First-principles data

crystal  system  theory  remark  ΔEsw (switching barrier) [meV per formula unit]
vacancy-compensated, anion-doped Pca2₁ Hf0.5Zr0.5O2 with N on 6.25% of anion sites and 3.12% of O sites empty  σ = 0, one Hf16Zr16O58N4 SQS supercell, coherent polarization reversal with polar/spacer layer exchange  HSE06 on r2SCAN+rVV10 geometries  not checked against measurements  45.9
orthorhombic Pca2₁ HfO2  stress-free, uniform polarization reversal with oxygen crossing the cation planes, through Pbcm  RPA@r2SCAN on r2SCAN+rVV10 geometries  not checked against measurements  180.2